TaCu (space group R-3m) was studied in RPA@r²SCAN (remark: doubtful: it includes the strain energy of another functional's geometry), where its ΔE relative to the CsCl-type structure equals 95.76 meV/atom.